{"formula": "Cs4KLiGa2F12", "sg": "R-3m", "xc": "r²SCAN", "upper limit of the phonon spectrum [cm^-1]": 567, "frequency of the highest longitudinal optical (LO) mode at the Γ point [cm^-1]": 567, "DOS-weighted average phonon frequency ωav [cm^-1]": 223, "Debye temperature ΘD based on the mean phonon frequency ⟨ω⟩ [K]": 428, "largest phonon DOS gap [cm^-1]": 46, "zero-point vibrational energy (ZPVE) [meV per atom]": 41.5}
{"formula": "cadmium diphosphide (CdP2)", "sg": "#98", "xc": "r²SCAN", "upper limit of the phonon spectrum [cm^-1]": 454, "DOS-weighted average phonon frequency ωav [cm^-1]": 229, "Debye temperature ΘD based on the mean phonon frequency ⟨ω⟩ [K]": 440, "largest phonon DOS gap [cm^-1]": 52, "zero-point vibrational energy (ZPVE) [meV per atom]": 42.6, "specific heat at constant volume at 298 K [kJ/(kg K)]": 0.378}
{"formula": "Co5GaAl4", "sg": "#123", "xc": "r²SCAN", "upper limit of the phonon spectrum [cm^-1]": 430, "DOS-weighted average phonon frequency ωav [cm^-1]": 265, "Debye temperature ΘD based on the mean phonon frequency ⟨ω⟩ [K]": 509, "largest phonon DOS gap [cm^-1]": 0, "zero-point vibrational energy (ZPVE) [meV per atom]": 49.3, "specific heat at constant volume at 298 K [kJ/(kg K)]": 0.458}
{"formula": "double perovskite Ba2CdReO6", "xc": "r²SCAN", "remark": "has imaginary modes; may be too low, without LO-TO splitting", "upper limit of the phonon spectrum [cm^-1]": 818}
{"formula": "Zn2Sn2Sb3P", "sg": "#5", "xc": "r2SCAN+rVV10", "upper limit of the phonon spectrum [cm^-1]": 328, "frequency of the highest longitudinal optical (LO) mode at the Γ point [cm^-1]": 328, "DOS-weighted average phonon frequency ωav [cm^-1]": 150, "Debye temperature ΘD based on the mean phonon frequency ⟨ω⟩ [K]": 287, "largest phonon DOS gap [cm^-1]": 98, "zero-point vibrational energy (ZPVE) [meV per atom]": 27.8}
{"formula": "Tb3WO6(BO3)", "sg": "#173", "xc": "r²SCAN", "upper limit of the phonon spectrum [cm^-1]": 1379, "frequency of the highest longitudinal optical (LO) mode at the Γ point [cm^-1]": 1379, "DOS-weighted average phonon frequency ωav [cm^-1]": 411, "Debye temperature ΘD based on the mean phonon frequency ⟨ω⟩ [K]": 788, "largest phonon DOS gap [cm^-1]": 325, "zero-point vibrational energy (ZPVE) [meV per atom]": 76.3}
{"formula": "Sr2Ag2IrO6", "sg": "#12", "xc": "r²SCAN", "remark": "has imaginary modes; may be too low, without LO-TO splitting", "upper limit of the phonon spectrum [cm^-1]": 688}
{"formula": "PaPt5", "sg": "#216", "xc": "r²SCAN", "upper limit of the phonon spectrum [cm^-1]": 273, "DOS-weighted average phonon frequency ωav [cm^-1]": 108, "Debye temperature ΘD based on the mean phonon frequency ⟨ω⟩ [K]": 207, "largest phonon DOS gap [cm^-1]": 23, "zero-point vibrational energy (ZPVE) [meV per atom]": 20.1, "specific heat at constant volume at 298 K [kJ/(kg K)]": 0.120}
{"formula": "La3AlCrSe7", "sg": "#1", "xc": "r2SCAN+rVV10", "upper limit of the phonon spectrum [cm^-1]": 403, "frequency of the highest longitudinal optical (LO) mode at the Γ point [cm^-1]": 397, "DOS-weighted average phonon frequency ωav [cm^-1]": 145, "Debye temperature ΘD based on the mean phonon frequency ⟨ω⟩ [K]": 278, "largest phonon DOS gap [cm^-1]": 121, "zero-point vibrational energy (ZPVE) [meV per atom]": 27.0}
{"formula": "Ca3MgSe4", "sg": "P4/mmm", "xc": "r2SCAN+rVV10", "upper limit of the phonon spectrum [cm^-1]": 293, "frequency of the highest longitudinal optical (LO) mode at the Γ point [cm^-1]": 293, "DOS-weighted average phonon frequency ωav [cm^-1]": 153, "Debye temperature ΘD based on the mean phonon frequency ⟨ω⟩ [K]": 294, "largest phonon DOS gap [cm^-1]": 0, "zero-point vibrational energy (ZPVE) [meV per atom]": 28.5}
{"formula": "Na3SnSi3O9F", "sg": "C2/m", "xc": "r²SCAN", "upper limit of the phonon spectrum [cm^-1]": 1157, "frequency of the highest longitudinal optical (LO) mode at the Γ point [cm^-1]": 1157, "DOS-weighted average phonon frequency ωav [cm^-1]": 437, "Debye temperature ΘD based on the mean phonon frequency ⟨ω⟩ [K]": 839, "largest phonon DOS gap [cm^-1]": 91, "zero-point vibrational energy (ZPVE) [meV per atom]": 81.3}
{"formula": "BaZn(CN2)2", "sg": "#61", "xc": "r²SCAN", "upper limit of the phonon spectrum [cm^-1]": 2145, "frequency of the highest longitudinal optical (LO) mode at the Γ point [cm^-1]": 2145, "DOS-weighted average phonon frequency ωav [cm^-1]": 532, "Debye temperature ΘD based on the mean phonon frequency ⟨ω⟩ [K]": 1020, "largest phonon DOS gap [cm^-1]": 709, "zero-point vibrational energy (ZPVE) [meV per atom]": 98.9}